Calculated properties

According to HSE06 fit to orders, Monte Carlo, BaFe2O4 (Cmc21) (transition: Néel) has a T_N from exchange constants fitted to HSE06 energies of spin configurations of 684 K. When BaFe2O4 (Cmc21) is measured, the Néel temperature is 880 K (orthorhombic).